Simulation summary

Task: estimate the r2SCAN result for a neutral vacant magnesium site in Zn3MgS3Te (P3m1, no. 156) (32-atom cell) (remark: doubtful).
Answer: total magnetization of the cell 0.222 μB and largest local spin magnetic moment μ_spin 0.082 μB

Task: estimate the RPBE result for a neutral vacant phosphorus site (site 2 of 6) in Al5InP6 (P3m1, no. 156) (48-atom cell) (remark: doubtful: the moment doesn't fit the electron count, so bands are partly filled on this k-mesh).
Answer: total magnetization of the cell 0.556 μB and largest local spin magnetic moment μ_spin 0.036 μB